DFT results

1. B2 CuPd (Pm-3m), +2% biaxial strain in the (001) plane: revPBE ⟨v<sub>F</sub>⟩ 3.641 10⁵ m/s, energy relative to the unstrained structure 2.542 meV/atom
2. 51R-carborundum, +3% isotropic strain within the (0001) plane: PBE unit-cell parameter a 3.188 Å, c lattice constant 128.4 Å, density 3.006 g cm⁻³, ⟨d<sub>NN</sub>⟩ 1.905 Å, shortest center-to-vertex distance in the Si coordination polyhedron 1.902 Å, distance from silicon to the furthest atom in its first coordination sphere 1.941 Å; vs lab value: unstrained SiC (51R, R3m): a = 3.08, c = 129 Å, density = 3.218 g/cm³ (300 K)
3. Na2FeO3 (Cmc21), +1% biaxial strain in the (001) plane: LDA+U magnetization M 0.00 μB/atom
4. Ag<sub>2</sub>HN (R3m, No. 160): HSE03 calculated band gap 0.00 eV
5. In<sub>2</sub>Cd (I4/mmm, No. 139): PBEsol cell volume per atom 24.6 Å³/atom
6. MgZn2O3 (Imm2), +0.8% biaxial strain in the (001) plane: LDA energy relative to the unstrained structure 0.398 meV/atom, mean in-plane stress σ<sub>∥</sub> (positive = tensile) 0.677 GPa
7. HfNb<sub>2</sub>CN<sub>2</sub> (P-3m1, No. 164): MACE-MPA-0 (machine-learned potential) cell volume per atom 11.4 Å³/atom
8. IrCoNi<sub>2</sub>Si<sub>4</sub> (Pm, No. 6): PBEsol cell volume per atom 12.4 Å³/atom